A surface Mo atom (bonded to 2 O and 10 Mo, and to C of the adsorbate; 1.0 Å below the adsorbate-free surface's top heavy atom) beside reacted HfCp2Me2 (split into C11H13Hf (on O) and CH3 (on Mo)) on Mo(110) with one threefold-site O atom per two top-layer Mo atoms (2×1 periodicity) (adsorbed at a surface density of 0.89 × 10¹⁴ per cm²) was studied in PBEsol ΔSCF on r²SCAN+rVV10 geometries (remark: its lab check passed, but had no case like this; other products may be lower), where its core-level Mo 3d5/2 binding energy (from the Fermi level, calibrated to one measured line) equals 228.31 eV and its core-level Mo 3d5/2 binding-energy shift (relative to the substrate's own line) equals 0.42 eV.